Simulation summary

We ran HSE06 on r²SCAN geometries on a Ga atom (bonded to 4 O at 1.81 to 1.88 Å) in non-crystalline In–Ga–Zn oxide with [In]:[Ga]:[Zn] = 2:2:1 (no defects, quench #1) (remark: such values missed their lab check; a learned potential made the glass; the sign means little, as η is near 1) and found that its quadrupole coupling C_Q of ⁷¹Ga is 9.3 MHz.
We ran HSE06 on r²SCAN geometries on a Ga atom (bonded to 4 O; 3.78 Å from the defect) at an O vacancy holding two H (charge +2; as one H on metal and a hydroxyl; the missing O was bonded to 2 In and 1 Zn; nearest metals In at 2.1 Å, In at 2.1 Å, Zn at 2.6 Å, Zn at 3.6 Å and Zn at 3.6 Å) in InGaZnO₄ in a low-density amorphous state at 5.53 g/cm³ (remark: such values missed their lab check; a learned potential made the glass) and found that its quadrupole coupling C_Q of ⁷¹Ga is 20.7 MHz.
We ran r2SCAN on a Ga atom (bonded to 4 O at 1.86 to 1.91 Å) in amorphous-phase Ga₂O₃ (no defects, quench #2) (remark: such values missed their lab check; a learned potential made the glass) and found that its quadrupole coupling C_Q of ⁷¹Ga is 8.1 MHz and its field-gradient asymmetry η is 0.41.
We ran r2SCAN on a Ga atom (bonded to 4 O; 2.88 Å from the defect) at interstitial H (charge +1; as a hydroxyl; nearest metals Zn at 2.3 Å, Ga at 2.4 Å, Zn at 2.7 Å, In at 2.8 Å and Ga at 2.9 Å) in non-crystalline In–Ga–Zn oxide with [In]:[Ga]:[Zn] = 3:1:2 (remark: such values missed their lab check; a learned potential made the glass; the sign means little, as η is near 1) and found that its quadrupole coupling C_Q of ⁷¹Ga is 12.1 MHz and its field-gradient asymmetry η is 0.96.
We ran LAK on r²SCAN geometries on a Ga atom (bonded to 4 O at 1.82 to 1.87 Å) (the higher in coupling of 2 such) in amorphous In-Ga oxide (In:Ga = 1:2) (defect-free, quenched sample 2) (remark: such values missed their lab check; a learned potential made the glass) and found that its quadrupole coupling C_Q of ⁷¹Ga is 12.7 MHz.
When a Ga atom (bonded to 4 O; 3.65 Å from the defect) at an O vacancy holding one H (charge -1; as H on metal; the missing O was bonded to 1 In and 2 Ga; nearest metals Ga at 1.7 Å, In at 1.8 Å, Ga at 2.3 Å, Ga at 3.2 Å and Ga at 3.3 Å) in amorphous In-Ga-Zn oxide (In:Ga:Zn = 1:4:1) is calculated with LAK on r²SCAN geometries (remark: such values missed their lab check; a learned potential made the glass; metals trap two of the electrons, and in HSE06 such forms are almost never as stable as charge +1), the quadrupole coupling C_Q of ⁷¹Ga is 21.5 MHz.
When a Ga atom (bonded to 4 O at 1.83 to 1.86 Å) in non-crystalline In–Ga–Zn oxide with [In]:[Ga]:[Zn] = 1:3:2 (no defects, quench #5) is calculated with r2SCAN (remark: such values missed their lab check; a learned potential made the glass), the quadrupole coupling C_Q of ⁷¹Ga is -10.7 MHz and the field-gradient asymmetry η is 0.39.
We ran LAK on r²SCAN geometries on a Ga atom (bonded to 4 O at 1.81 to 1.85 Å) in amorphous Ga-Zn oxide (Ga:Zn = 5:1) (defect-free, quenched sample 1) (remark: such values missed their lab check; a learned potential made the glass) and found that its quadrupole coupling C_Q of ⁷¹Ga is -9.8 MHz.
When a Ga atom (neighbours O at 1.87, 1.90, 1.94 and 2.08 Å; H at 1.69 Å; nearest metal Ga at 2.85 Å; 1.69 Å from the defect) at interstitial H (charge -1; as H on metal; nearest metals Ga at 1.7 Å, Ga at 1.8 Å, Ga at 3.2 Å, Ga at 3.3 Å and Ga at 3.6 Å) in amorphous gallium zinc oxide with an atomic Ga:Zn ratio of 2:1 is calculated with LAK on r²SCAN geometries (remark: such values missed their lab check; a learned potential made the glass; usually not the lowest form at this charge; includes a lasting rearrangement of the glass), the quadrupole coupling C_Q of ⁷¹Ga is -11.8 MHz and the field-gradient asymmetry η is 0.66.
We ran r2SCAN on a Ga atom (bonded to 5 O; 3.52 Å from the defect) at an O vacancy holding one H (charge +1; as H on metal; the missing O was bonded to 3 In and 1 Ga; nearest metals In at 2.0 Å, In at 2.2 Å, In at 2.3 Å, Ga at 2.9 Å and In at 3.7 Å) in amorphous indium gallium oxide with an atomic In:Ga ratio of 3:1 (remark: such values missed their lab check; a learned potential made the glass) and found that its quadrupole coupling C_Q of ⁷¹Ga is 16.4 MHz and its field-gradient asymmetry η is 0.35.
When a Ga atom (bonded to 4 O; 3.54 Å from the defect) at an O vacancy holding one H (charge -1; as H on metal; the missing O was bonded to 1 Ga and 3 Zn; nearest metals Ga at 1.7 Å, Zn at 2.0 Å, Zn at 2.7 Å, Zn at 3.1 Å and Zn at 3.2 Å) in non-crystalline In–Ga–Zn oxide with [In]:[Ga]:[Zn] = 1:3:6 is calculated with r2SCAN (remark: such values missed their lab check; a learned potential made the glass; it may ionize in a larger cell; metals trap two of the electrons, and in HSE06 such forms are almost never as stable as charge +1), the quadrupole coupling C_Q of ⁷¹Ga is 10.3 MHz and the field-gradient asymmetry η is 0.54.
We ran LAK on r²SCAN geometries on a Ga atom (bonded to 4 O at 1.82 to 1.93 Å) in amorphous gallium zinc oxide with an atomic Ga:Zn ratio of 1:1 (no defects, quench #1) (remark: such values missed their lab check; a learned potential made the glass) and found that its quadrupole coupling C_Q of ⁷¹Ga is -23.1 MHz.
We ran HSE06 on r²SCAN geometries on a Ga atom (bonded to 4 O; 3.46 Å from the defect) at interstitial H (charge -1; as H on metal; nearest metals In at 1.8 Å, In at 1.9 Å, Ga at 2.8 Å, In at 3.4 Å and Ga at 3.5 Å) in non-crystalline In–Ga–Zn oxide with [In]:[Ga]:[Zn] = 2:1:1 (remark: such values missed their lab check; a learned potential made the glass; usually not the lowest form at this charge) and found that its quadrupole coupling C_Q of ⁷¹Ga is -21.9 MHz.
When a Ga atom (bonded to 5 O at 1.85 to 2.10 Å) in amorphous In-Ga-Zn oxide (In:Ga:Zn = 1:2:1) (defect-free, quenched sample 2) is calculated with HSE06 on r²SCAN geometries (remark: such values missed their lab check; a learned potential made the glass), the quadrupole coupling C_Q of ⁷¹Ga is -22.3 MHz.
When a Ga atom (bonded to 4 O; 3.69 Å from the defect) at interstitial H (charge +1; as a hydroxyl; nearest metals Zn at 2.5 Å, Zn at 2.5 Å, In at 2.7 Å, Zn at 2.7 Å and In at 3.0 Å) in non-crystalline In–Ga–Zn oxide with [In]:[Ga]:[Zn] = 2:1:3 is calculated with LAK on r²SCAN geometries (remark: such values missed their lab check; a learned potential made the glass), the quadrupole coupling C_Q of ⁷¹Ga is -13.1 MHz.
When a Ga atom (bonded to 4 O; 2.64 Å from the defect) at an O vacancy holding two H (charge +2; as one H on metal and a hydroxyl; the missing O was bonded to 3 Ga; nearest metals Ga at 2.0 Å, Ga at 2.2 Å, Ga at 2.6 Å, Ga at 3.2 Å and Ga at 3.4 Å) in amorphous indium gallium oxide with an atomic In:Ga ratio of 1:5 is calculated with LAK on r²SCAN geometries (remark: such values missed their lab check; a learned potential made the glass), the quadrupole coupling C_Q of ⁷¹Ga is 15.2 MHz.
When a Ga atom (bonded to 4 O; 3.77 Å from the defect) at interstitial H (charge -1; as a hydroxyl; nearest metals Zn at 2.5 Å, Zn at 2.6 Å, Zn at 2.6 Å, In at 2.9 Å and In at 2.9 Å) in non-crystalline In–Ga–Zn oxide with [In]:[Ga]:[Zn] = 5:1:3 is calculated with HSE06 on r²SCAN geometries (remark: such values missed their lab check; a learned potential made the glass; metals trap two of the electrons, and in HSE06 such forms are almost never as stable as charge +1; includes a lasting rearrangement of the glass), the quadrupole coupling C_Q of ⁷¹Ga is -3.8 MHz.
We ran HSE06 on r²SCAN geometries on a Ga atom (bonded to 4 O; to 5 O without the defect; 2.36 Å from the defect) at an O vacancy holding one H (charge +1; as H on metal; the missing O was bonded to 2 In and 2 Ga; nearest metals In at 2.2 Å, Ga at 2.4 Å, Ga at 2.4 Å, In at 2.8 Å and Ga at 3.4 Å) in amorphous indium gallium oxide with an atomic In:Ga ratio of 1:1 (remark: such values missed their lab check; a learned potential made the glass) and found that its quadrupole coupling C_Q of ⁷¹Ga is -18.5 MHz.